Computed values

## BeTaSi (P6_3/mmc, #194), keeping the BeHfSi lattice
PBEsol results
mean NN distance: 2.339 Å
avg. NN distance at the Ta site (12 neighbors): 2.762 Å

## B2 RuAl (Pm-3m, #221), shear strain of +4.5% between the [110] and [001] directions
PBE results
D(E) averaged from about 0.2 eV below to about 0.2 eV above E_F: 0.809 states/eV per atom
Fermi velocity averaged over the Fermi surface: 5.414 10⁵ m/s
direction-averaged ω_p: 7.659 eV
orientationally averaged ρλ figure of merit: 5.676 10⁻¹⁶ Ω m²
elastic strain energy: 10.79 meV atom⁻¹
shearing stress: 5.687 GPa

## rock-salt CaTe (Fm-3m, #225)
rev-vdW-DF2 results
Poisson's ratio (Hill): 0.232
longitudinal acoustic velocity (polycrystalline average): 4.115 km s⁻¹
transverse wave speed c_T in a polycrystalline solid: 2.430 km s⁻¹
Debye temperature (elastic): 252.1 K

## ordered AlP0.5As0.5 (P-4m2, #115), +4.5% isotropic strain within the (001) plane
PET-MAD-S 1.6 (machine-learned potential) results
cell volume per atom: 22.7 Å³/atom

## L10 TiGa (P4/mmm)
MACE-MPA-0 (machine-learned potential) results
cell volume per atom: 15.7 Å³/atom

## rhombohedral KNbO3 (R3m, #160), -2.25% isotropic strain within the (0001) plane
PBEsol results
electron effective mass: 0.56 mₑ

## GeS2-II
PBEsol results
frequency of the lowest Γ-point optical mode (negative values denote imaginary frequencies): 90.80 cm⁻¹
directionally averaged lattice thermal conductivity κ_L at room temperature: 4.599 W/mK
κ_lat ⊥ c at room temperature: 3.865 W/mK
phonon thermal conductivity along the c-axis at room temperature: 6.067 W/mK
average lattice thermal conductivity of the isotopically pure crystal at room temperature: 4.706 W/mK

## ZrNbC2 (P4/mmm, #123), 1:1 superlattice
r2SCAN results
D(E) averaged from about 0.4 eV below to about 0.4 eV above E_F: 0.292 states/eV per atom
direction-averaged ω_p: 6.022 eV
in-plane Drude plasma frequency: 5.809 eV
ħω_p,c: 6.427 eV
orientationally averaged ρλ figure of merit: 10.35 10⁻¹⁶ Ω m²
product of resistivity and electron mean free path in the ab plane: 10.97 10⁻¹⁶ Ω m²